{"formula": "Na2MnTeO6", "sg": "P-31c", "case": "neutral O vacancy", "xc": "r2SCAN+rVV10", "change of the net moment by a vacancy [μB]": 0.00}
{"formula": "Ag2Y7CaSi6As4", "sg": "R3m, No. 160", "case": "neutral point defect V_{Y}", "xc": "r2SCAN", "change of the net moment by a vacancy [μB]": 0.00}
{"formula": "SnMgI4", "sg": "P-3m1, No. 164", "case": "neutral point defect V_{Sn}", "xc": "r2SCAN", "change of the net moment by a vacancy [μB]": 0.00}
{"formula": "SnZnCu2Te3Se", "sg": "Cm, No. 8", "case": "neutral point defect V_{Se}", "xc": "r2SCAN+rVV10", "change of the net moment by a vacancy [μB]": 0.00}
{"formula": "Cu3KS2", "sg": "P-3m1, No. 164", "case": "neutral point defect V_{Cu}", "xc": "r2SCAN", "change of the net moment by a vacancy [μB]": 0.00}
{"formula": "Al4HfC4", "sg": "P6_3mc, No. 186", "case": "neutral point defect V_{Al}", "xc": "r2SCAN", "change of the net moment by a vacancy [μB]": 0.00}
{"formula": "HfFeN2", "sg": "P3m1, No. 156", "case": "neutral point defect V_{N}", "xc": "r2SCAN", "change of the net moment by a vacancy [μB]": -1}
{"formula": "Sn26Pd27Ti25", "sg": "R3, No. 146", "case": "neutral point defect V_{Sn}", "xc": "r2SCAN", "change of the net moment by a vacancy [μB]": 0.00}
{"formula": "BeMgGeO4", "sg": "Pnma, No. 62", "case": "neutral point defect V_{O}", "xc": "r2SCANh", "change of the net moment by a vacancy [μB]": 0.00}
{"formula": "Sr2Mg2As2S", "sg": "R-3m", "case": "neutral S vacancy", "xc": "r2SCAN+rVV10", "change of the net moment by a vacancy [μB]": 0.00}
{"formula": "TiHf3Li8N8", "sg": "P3m1, No. 156", "case": "neutral point defect V_{N}", "xc": "r2SCAN", "change of the net moment by a vacancy [μB]": 0.82}
{"formula": "Pt2FeCr", "sg": "I4/mmm, No. 139", "case": "neutral point defect V_{Fe}", "xc": "r2SCAN", "change of the net moment by a vacancy [μB]": -3.34}
{"formula": "In2PtPd", "sg": "P-3m1, No. 164", "case": "neutral point defect V_{Pd}", "xc": "r2SCAN", "change of the net moment by a vacancy [μB]": 0.00}
{"formula": "Li3TaPd3S4", "sg": "P-43m", "case": "neutral S vacancy", "xc": "r2SCAN", "change of the net moment by a vacancy [μB]": 0.00}
{"formula": "Ag2Cd3Br8", "sg": "R-3m", "case": "neutral Br vacancy", "xc": "r2SCAN+rVV10", "change of the net moment by a vacancy [μB]": 1}
{"formula": "kotoite-type Cd3B2O6", "case": "neutral point defect V_{Cd}", "xc": "r2SCAN", "change of the net moment by a vacancy [μB]": 1.83}
{"formula": "CdAl3PbAs5", "sg": "R3m", "case": "neutral Cd vacancy", "xc": "r2SCAN", "change of the net moment by a vacancy [μB]": 0.00}
{"formula": "AuLa2Rb3S4", "sg": "R-3m, No. 166", "case": "neutral point defect V_{S}", "xc": "r2SCAN", "change of the net moment by a vacancy [μB]": 0.00}
{"formula": "Mn3N", "sg": "P6_322, No. 182", "case": "neutral point defect V_{N}", "xc": "r2SCAN", "change of the net moment by a vacancy [μB]": 0.24}
{"formula": "Ru2RbO6", "sg": "P-31m, No. 162", "case": "neutral point defect V_{O}", "xc": "r2SCAN", "change of the net moment by a vacancy [μB]": 0.65}
{"formula": "Mg2GeO4", "sg": "P4_122, No. 91", "case": "neutral point defect V_{O}", "xc": "r2SCAN", "change of the net moment by a vacancy [μB]": 0.00}
{"formula": "Zr2TeO7", "sg": "P21/c", "case": "neutral O vacancy", "xc": "r2SCAN", "change of the net moment by a vacancy [μB]": 0.00}
{"formula": "NiTeO3", "sg": "P6_3, No. 173", "case": "neutral point defect V_{O}", "xc": "r2SCAN+U", "change of the net moment by a vacancy [μB]": 0.00}
{"formula": "GaPt4Pd4", "sg": "I4/mmm, No. 139", "case": "neutral point defect V_{Pt}", "xc": "r2SCAN", "change of the net moment by a vacancy [μB]": 0.00}
{"formula": "Co15Sc17", "sg": "Fm-3m, No. 225", "case": "neutral point defect V_{Sc}", "xc": "r2SCAN", "change of the net moment by a vacancy [μB]": 3.97}
{"formula": "Zn3K2H8", "sg": "P2_1/c, No. 14", "case": "neutral point defect V_{Zn}", "xc": "r2SCAN", "change of the net moment by a vacancy [μB]": 0.00}
{"formula": "Sc2SiTe", "sg": "R-3m", "case": "neutral Te vacancy", "xc": "r2SCAN", "change of the net moment by a vacancy [μB]": 0.00}
{"formula": "KAu6Sb2", "sg": "P4/mmm", "case": "neutral K vacancy", "xc": "r2SCAN", "change of the net moment by a vacancy [μB]": 0.00}
{"formula": "MnRhAl2", "sg": "I4/mmm", "case": "neutral Mn vacancy", "xc": "r2SCAN", "change of the net moment by a vacancy [μB]": 3.61}
{"formula": "AlHg2Br5", "sg": "P2_1, No. 4", "case": "neutral point defect V_{Hg}", "xc": "r2SCAN+rVV10", "change of the net moment by a vacancy [μB]": 0.00}
{"formula": "Cu2SrO2", "sg": "I4_1/amd, No. 141", "case": "neutral point defect V_{Cu}", "xc": "r2SCAN", "change of the net moment by a vacancy [μB]": 0.00}
{"formula": "V4ThLa3O12", "sg": "Pm, No. 6", "case": "neutral point defect v_{O}", "xc": "r2SCAN", "change of the net moment by a vacancy [μB]": 0.00}